formula & space group & theory & calculated bandgap energy [eV] \\
\hline
LiAu$_3$Lu$_4$ & P4/mmm & r²SCAN & 0.00 \\